We ran rev-vdW-DF2 on Rh(CH3C(O)CHC(CH2)O)(C2H4)2 adsorbed on Rh(111) precovered with 15.9 Si per nm² (in-plane cell area 1.57 nm²) and found that its largest C-O bond length inside the adsorbate is 1.50 angstrom.
When AlH(acac) adsorbed on Al-terminated RuAl(100) (acac: acetylacetonate) is calculated with rev-vdW-DF2, the largest C-O bond length inside the adsorbate is 1.49 angstrom and the Al–H bond distance in the adsorbate is 1.60 angstrom.
When MoCp(CO)2(NO) adsorbed on Mo(110) is calculated with rev-vdW-DF2 (remark: some starts fell apart, so it may be short-lived), the largest C-O bond length inside the adsorbate is 1.36 angstrom, the Mo–N bond distance in the adsorbate is 2.00 angstrom and the N–O bond distance in the adsorbate is 1.48 angstrom.
We ran rev-vdW-DF2 on Co(CH3C(O)CHC(CH2)O)(acac)2 adsorbed on Co/Si-terminated CoSi(100) (acac: acetylacetonate) and found that its largest C-O bond length inside the adsorbate is 1.41 angstrom and its largest Co-O bond length inside the adsorbate is 1.94 angstrom.
When Ni(CO)4 adsorbed on Ni/Si-terminated NiSi(111) precovered with 5.2 Si per nm² (1.16 nm² cell) is calculated with rev-vdW-DF2 (remark: the surface itself rearranges; an adsorbed state may be short-lived), the largest C-O bond length inside the adsorbate is 1.41 angstrom.
When Ru(tmm)(CO)3 adsorbed on Ru(0001) precovered with 7.5 H per nm² (1.59 nm² cell, tmm: trimethylenemethane) is calculated with rev-vdW-DF2 (remark: an adsorbed state may be short-lived), the largest C-O bond length inside the adsorbate is 1.21 angstrom.
When SiIOC(CH3)(CHC(CH3)(O))* on mixed Co/Si-terminated CoSi2(110) is calculated with rev-vdW-DF2, the largest C-O bond length inside the adsorbate is 1.50 angstrom, the O–Si bond distance in the adsorbate is 1.75 angstrom and the Si–I bond distance in the adsorbate is 2.47 angstrom.
When CH3C(O)2N(ads) on Cu(111) is calculated with rev-vdW-DF2 (remark: some starts fell apart, so it may be short-lived), the largest C-O bond length inside the adsorbate is 1.46 angstrom.
When Al(CH3CH(CH2)CH3)(acac) adsorbed on Al-terminated θ-CuAl2(001) (acac: acetylacetonate) is calculated with rev-vdW-DF2, the largest C-O bond length inside the adsorbate is 1.50 angstrom.
We ran rev-vdW-DF2 on Mo(CO)5 on Si-terminated h-MoSi2(10-11) (remark: the surface itself rearranges) and found that its largest C-O bond length inside the adsorbate is 1.52 angstrom.
We ran rev-vdW-DF2 on Ir(CH2CCH2)(CO)3 adsorbed on Si-terminated IrSi(011) (axes b < a < c) and found that its largest C-O bond length inside the adsorbate is 1.19 angstrom.
We ran rev-vdW-DF2 on Co(CH2CHCH)(CO)3 adsorbed on Co(0001) and found that its largest C-O bond length inside the adsorbate is 1.23 angstrom.
We ran rev-vdW-DF2 on Ta(NH3)Cp(CO)2 adsorbed on N-terminated ε-TaN(10-11) (remark: a bond is so stretched that an adsorbate may be little more than its pieces; a pose with a barely broken bond is lower; some starts fell apart, so it may be short-lived) and found that its largest C-O bond length inside the adsorbate is 1.35 angstrom and its Ta–N bond distance in the adsorbate is 2.32 angstrom.
We ran rev-vdW-DF2 on Sc(CH3C(O)CHC(CH2)O) adsorbed on Al/Sc-terminated Al3Sc(111) and found that its largest C-O bond length inside the adsorbate is 1.36 angstrom.
When Al(C2H5)2(acetylacetonate) adsorbed on Al/Ni-terminated NiAl(110) (acac: acetylacetonate) is calculated with rev-vdW-DF2, the largest C-O bond length inside the adsorbate is 1.47 angstrom.